DFT results

bare Cu(111), Ga atom (bonded to Cl, and to 3 Cu of the surface) of intact adsorbed GaCl, coverage 1.14 per nm² / r2SCAN+rVV10 / bond length Ga-Cl: 2.12 Å / shortest bond length Ga-Cu (to the surface): 2.39 Å / longest bond length Ga-Cu (to the surface): 2.41 Å / height above the adsorbate-free surface's top heavy atom: 1.9 Å
gaseous gallium monochloride (GaCl), Ga atom (bonded to Cl), isolated molecule / r2SCAN+rVV10 / bond length Ga-Cl: 2.20 Å